First-principles data

crystal, case, functional, remark, quadrupole coupling C_Q of ⁶⁷Zn [MHz]
amorphous Ga-Zn oxide (Ga:Zn = 1:5), "Zn atom (bonded to 4 O; 2.37 Å from the defect) at interstitial H (charge -1; as a hydroxyl; nearest metals Zn at 2.4 Å, Zn at 2.4 Å, Zn at 2.5 Å, Ga at 2.6 Å and Zn at 2.8 Å)", LAK on r²SCAN geometries, "such values missed their lab check; a learned potential made the glass; metals trap two of the electrons, and in HSE06 such forms are almost never as stable as charge +1", 30.5
amorphous Ga-Zn oxide (Ga:Zn = 1:2), "Zn atom (bonded to 4 O; 3.94 Å from the defect) at interstitial H (charge -1; as H on metal; nearest metals Zn at 1.7 Å, Zn at 1.8 Å, Zn at 1.9 Å, Zn at 2.6 Å and Zn at 3.3 Å)", LAK on r²SCAN geometries, such values missed their lab check; a learned potential made the glass; usually not the lowest form at this charge, 27.0